cubic RuAl (ruthenium monoaluminide) in Pm-3m, randomly distributed substitutional Nb on Al sites, 24% of Al sites, equivalent to 11.8 per 100 total lattice sites, no thermal vibrations, isotropic average by PBEsol + Kubo-Greenwood → residual resistivity 66.8 μΩ cm, residual resistivity per defect concentration 5.7 μΩ cm per % of sites